{"compound": "CaIrZn4", "space_group": "Pmma", "method": "r²SCAN", "shear modulus [GPa]": 30.6, "Young's modulus [GPa]": 79.8, "Poisson ratio": 0.31, "density [g/cm³]": 7.54, "hydrostatic bulk modulus [GPa]": 68.6, "universal anisotropy index": 0.38}